Simulation summary

We ran DFT (r2SCAN) on CaAl2B28 (space group P1, #1) and found that its electron effective mass at 23° from [1−10] is 0.53 m_e, its electron effective mass at 18° from [11−1] is 0.93 m_e and its electron effective mass at 24° from [111] is 3.8 m_e.
We ran DFT (r2SCAN) on LaEuZr2O7 (space group Imma, #74) and found that its 300 K effective density of valence-band states N_V is 1.4e+20 cm^-3, its ΔE to next VB (same spin) is 0.06 eV and its splitting between the highest spin-up and highest spin-down valence states is 0.37 eV.
We ran DFT (r2SCAN) on Ti2CP (space group P63/mmc) and found that its d_NN(Ti–C) is 2.18 Å and its d_NN(Ti–P) is 2.50 Å.
We ran r2SCAN + SOC on CsLi6TaO6 (space group R-3m, #166) and found that its SOC-induced valence-band spin splitting is 0.00 meV, its valence-band spin-splitting coefficient α is 0.00 eV Å, its conduction-band spin splitting is 0.00 meV and its SOC-induced spin-splitting parameter α (conduction band) is 0.00 eV Å.